First-principles data

1. monoclinic hafnia, H(i)–N(i) center, net magnetization 0 μB (q = +2), 1 μB (q = +1), metastable geometry for q = +1: HSE06 hybrid DFT (remark: one charge is never the lowest (negative U)) configuration-coordinate difference ΔQ between the q = +2 and q = +1 equilibrium geometries 2.59 amu^½ Å, maximum atomic displacement between charge states +2 and +1 0.18 angstrom
2. alpha-quartz silicon dioxide (No. 154), Ir(i), net magnetization 0 μB (q = +3), 1 μB (q = +2), metastable geometry for q = +2: DD-r²SCAN (remark: an unsure charge correction) configuration-coordinate difference ΔQ between the q = +3 and q = +2 equilibrium geometries 7.08 amu^½ Å, maximum atomic displacement between charge states +3 and +2 0.30 angstrom
3. InGaZnO4 (P2/m), interstitial O, with its cations ordered, net spin 0 μB at charge +2 and 1 μB at charge +1: HSE06 hybrid DFT configuration-coordinate difference ΔQ between the q = +2 and q = +1 equilibrium geometries 9.49 amu^½ Å, maximum atomic displacement between charge states +2 and +1 0.96 angstrom
4. β-Si3N4 (P63/m), interstitial N, net spin 1 μB at charge 0 and 0 μB at charge -1, in a metastable form at charge -1: DD-r²SCAN configuration-coordinate difference ΔQ between the q = 0 and q = -1 equilibrium geometries 1.06 amu^½ Å, maximum atomic displacement between charge states 0 and -1 0.13 angstrom
5. wurtzite gallium(III) nitride, Sn(Ga)–V(N) center, total magnetic moment 0 μB for q = +2 and 1 μB for q = +1: HSE06 hybrid DFT configuration-coordinate difference ΔQ between the q = +2 and q = +1 equilibrium geometries 3.12 amu^½ Å, maximum atomic displacement between charge states +2 and +1 0.20 angstrom
6. regular Si-Si bond near the interface of SiO2 on Si(001) under 1.5% biaxial tension, site bonded to 1 O + 3 Si, 1.5 Å into Si from interface 1: HSE06 hybrid DFT (remark: one site in one model; one charge is only metastable; this method missed its lab check; includes rebonding) configuration-coordinate difference ΔQ between the +2 and 0 charge states 6.8 amu^½ Å
7. β-Ga2O3 (C2/m), Pt on Ga's site, on the Ga site with 6 O neighbours at a mean 2.00 Å, net spin 1 μB at charge 0 and 0 μB at charge -1: HSE06 hybrid DFT configuration-coordinate difference ΔQ between the q = 0 and q = -1 equilibrium geometries 3.00 amu^½ Å, maximum atomic displacement between charge states 0 and -1 0.46 angstrom
8. diamond cubic silicon (No. 227), C(Si)–V(Si) center, total magnetic moment 0 μB for q = 0 and 1 μB for q = -1: HSE06 hybrid DFT (remark: the spin is unsure; may be a broken-symmetry spin state) configuration-coordinate difference ΔQ between the q = 0 and q = -1 equilibrium geometries 0.90 amu^½ Å, maximum atomic displacement between charge states 0 and -1 0.08 angstrom
9. sinoite (disilicon dinitride oxide), H(i), total magnetic moment 0 μB for q = +1 and 1 μB for q = 0: HISS (remark: one charge is never the lowest (negative U)) configuration-coordinate difference ΔQ between the q = +1 and q = 0 equilibrium geometries 2.06 amu^½ Å, maximum atomic displacement between charge states +1 and 0 1.35 angstrom
10. 4H-silicon carbide (No. 186), N(i), net magnetization 1 μB (q = 0), 0 μB (q = -1), metastable geometry for q = 0: HSE06 hybrid DFT configuration-coordinate difference ΔQ between the q = 0 and q = -1 equilibrium geometries 4.53 amu^½ Å, maximum atomic displacement between charge states 0 and -1 0.59 angstrom
11. diamond-cubic Ge (Fd-3m), vacancy of Ge next to interstitial H, net spin 0 μB at charge -1 and 1 μB at charge -2: DD-r²SCAN (remark: the spin is unsure; depends on the cell's size) configuration-coordinate difference ΔQ between the q = -1 and q = -2 equilibrium geometries 1.38 amu^½ Å, maximum atomic displacement between charge states -1 and -2 0.06 angstrom
12. zinc-blende SiGe (F-43m), Ga on Si's site next to a vacancy of Si, an ordered alloy, net spin 1 μB at charge -2 and 0 μB at charge -3: r2SCAN meta-GGA (remark: the same atoms are lower as another defect; the pair isn't bound at some charges; one charge would lose its carrier to a band) configuration-coordinate difference ΔQ between the q = -2 and q = -3 equilibrium geometries 2.20 amu^½ Å, maximum atomic displacement between charge states -2 and -3 0.12 angstrom
13. oxygen vacancy (V_O) close to the interface between amorphous Al2O3 and amorphous InGaZn4O7, mixed In/Zn coordination (1 In, 3 Zn), 3.7 Å inside a-InGaZn4O7 from interface 1: HSE06 hybrid DFT (remark: one site in one model; the glass itself may hold the carrier; not converged with the cell's size; a lower structure may be missing; this method missed its lab check; includes rebonding) configuration-coordinate difference ΔQ between the +2 and 0 charge states 23.0 amu^½ Å
14. bixbyite indium(III) oxide (No. 206), V(O)–H(i) center, total magnetic moment 0 μB for q = +3 and 1 μB for q = +2: HSE06 hybrid DFT (remark: one charge is never the lowest (negative U); the pair isn't bound at some charges) configuration-coordinate difference ΔQ between the q = +3 and q = +2 equilibrium geometries 1.99 amu^½ Å, maximum atomic displacement between charge states +3 and +2 0.09 angstrom
15. monoclinic zirconium dioxide, S(O), O site with 3 Zr ligands, mean bond length 2.09 Å, net spin moment 0 μB when the charge is +2 and 1 μB when it is +1: HSE06 hybrid DFT (remark: it has rearranged away from the named sites; one charge is never the lowest (negative U)) configuration-coordinate difference ΔQ between the q = +2 and q = +1 equilibrium geometries 3.76 amu^½ Å, maximum atomic displacement between charge states +2 and +1 0.41 angstrom
16. corundum (aluminum oxide), Cr(Al), total magnetic moment 4 μB for q = -1 and 5 μB for q = -2: HSE06 hybrid DFT configuration-coordinate difference ΔQ between the q = -1 and q = -2 equilibrium geometries 3.52 amu^½ Å, maximum atomic displacement between charge states -1 and -2 0.43 angstrom